Simulation summary

[HSE] Ga2AsSb [P3m1], (11-20) surface, 10.6 Å film: CBM depth below vacuum = 3.84 eV
[GGA-PBEsol] ZrTiSi4 [Amm2, orthorhombic], neutral point defect Va_Ti, 30-atom cell: average DOS within approximately ±0.4 eV of the Fermi level = 0.265 states/eV per atom
[GGA-PBEsol] In2GaN2As [Imm2, orthorhombic], (010) facet, 7.5 Å film: surface energy per unit area = 0.87 J/m^2
[GGA-PBE] TaW [Cmmm, orthorhombic], (100) facet, 8.0 Å film: average DOS within approximately ±0.2 eV of the Fermi level = 1.042 states/eV per atom
[GGA-PBE] calcite-type ScBO3 [R-3c], Zn substituting for B, 1 in 8: a = 4.866 Å, lattice parameter c = 15.47 Å, doped-site bond distance d_avg, averaged over the 3 nearest neighbours = 1.834 Å, volume change per atom = 2.683 %
[PW91] Al2Si2O7, (001) surface slab, about 9 Å thick (on the ordered crystal's own axes), with Ga for the outermost Al: valence band maximum below the vacuum level = 6.81 eV
[PBE+D3(BJ)] In2GaSe2S [Cm, monoclinic], two-dimensional (2D) nanosheet, 1 layer: cleaving energy = 0.29 J/m^2
[GGA-PBEsol] MnFeNi [P3m1, trigonal], (11-20) facet, 4.9 Å film (remark: doubtful): average DOS within approximately ±0.2 eV of the Fermi level = 1.729 states/eV per atom
[PBE+U] ZnSnO3 [C2/m, monoclinic], (001) facet, 5.9 Å film: CBM depth below vacuum = 5.54 eV
[GGA-PBEsol] GeSe2 [I-42d], (110) surface, 10.7 Å film (remark: doubtful: it includes the strain energy of another functional's geometry): surface energy per unit area = 0.49 J/m^2
[WC] Co [Fm-3m]: magnetization M = 1.60 μB per atom [expt.: saturation moment per atom = 1.7 μB (fcc, approximate value)]
[GGA-PBEsol] CoSi2, (111) film, about 9 Å thick, with Cu for the outermost Si: electron work function = 4.47 eV
[PBE0@PBE] Ge3Si3N8 [R3, rhombohedral], neutral point defect Va_N (next to 1 Ge and 2 Si), 28-atom cell (remark: doubtful): computed width of the largest electronic gap close to E_F = 1.729 eV
[r²SCAN+rVV10] Co2P [I4/mmm, tetragonal], neutral point defect Va_P, under +1.5% of biaxial strain in the (001) plane, 24-atom cell: total magnetic moment per cell = 8.048 Bohr magnetons, highest spin moment of any atom = 1.250 Bohr magnetons
[r²SCAN] Ti3CN2 [P-3m1, trigonal], (10-10) facet, 10.5 Å film: electron work function = 3.93 eV
[GGA-PBEsol] CdZnS2 [R3m, rhombohedral], (11-20) facet, 8.0 Å film: CBM depth below vacuum = 4.16 eV
[DFT-LDA] ZrPtSe4, two-dimensional (2D) nanosheet: electron work function = 5.09 eV
[GGA-PBE] zincblende CoN: a = 4.262 Å, density ρ = 6.259 g/cc, mean nearest-neighbour distance = 1.845 Å, shortest interatomic distance = 1.845 Å [expt.: a = 4.297 Å (zincblende)]
[MS2] Sn3Ge2SiN8 [Pm, monoclinic], neutral point defect Va_N (site 2 of 8), 28-atom cell, from the pure elements (remark: doubtful: it includes the strain energy of another functional's geometry): energy of formation = 1.12 eV
[GGA-PBEsol] WMo5 [P2/m, monoclinic], (100) facet, 10.9 Å film: electron work function = 4.08 eV
[GGA-PBEsol] Pd2Si [P-62m], (10-10) surface, 5.6 Å film: surface energy per unit area = 1.77 J/m^2
[DFT-LDA] InAlN2 [R-3m], Sn substituting for In, 25% Sn: computed width of the largest electronic gap close to E_F = 0.283 eV, computed occupied-unoccupied gap = 0.000 eV [expt.: Al0.5In0.5N (alloy, wurtzite, P63mc): optical gap = 2.56 eV (film, sputtered on sapphire, degenerate n-type 10^20-10^21 cm-3, Burstein-Moss shifted)]
[PBE+D3] trigonal Te [P3_221, trigonal], point defect Bi_Te, 1 in 27 (remark: doubtful): substitutional energy = -0.28 eV
[PBE+D3(BJ)] Ta2Se5 [Pmmn], sheet, 1 layer: mean nearest-neighbour distance = 2.391 Å, thickness excluding van der Waals radii = 5.398 Å, a = 4.628 Å, unit cell dimension b = 15.33 Å
[GGA-PBE] cubic Cs2ZrI6, (111) facet, 13.3 Å film: CBM depth below vacuum = 3.63 eV
[PBE+D3] KRb2Bi [F-43m, cubic]: G_VRH = 5.83 GPa, Hill-averaged Young's modulus = 14.73 GPa, max. Γ phonon freq. (computed cell) = 92.68 cm-1, ν_H = 0.264
[PBEsol+D3(BJ)] Cd3HgSTe3 [P3m1] (remark: doubtful: it includes the strain energy of another functional's geometry): formation enthalpy = -0.26 eV per atom
[GGA-PBEsol] CuInAl [Fmmm]: B_0 = 92 GPa
[PET-MAD-S 1.6 (machine-learned potential)] Al8AsP3Sb4 [I-4m2, tetragonal]: B_0 = 62 GPa
[HSE06@PBE] HfGeO4 [Cmmm, orthorhombic]: computed bandgap energy = 3.56 eV
[PBE0] Y2ScInN4 [I4/mmm, tetragonal], (100) facet, 11.9 Å film: computed direct band gap = 1.921 eV
[r²SCAN] ZnSe, (10-10) surface slab, about 10 Å thick: CBM depth below vacuum = 3.85 eV